First-principles data

Q: What does hybrid DFT (HSE06) give for interstitial O complexed with a substitutional Be impurity at the Si site in 4H-SiC (4H polytype, charge -1, spin 1/2, on the quasi-cubic site of Si, about Cs symmetry, nucleus: Si with 4 C at 1.81 to 1.88 Å, 1.81 Å from the atom with the most spin, mean of 2 alike) (remark: the isotropic part lacks core polarization)?
A: The Fermi-contact hyperfine coupling a for silicon-29 is 35.5 MHz and the anisotropic part b of the silicon-29 hyperfine interaction (where A∥ = a + 2b) is 1.10 MHz.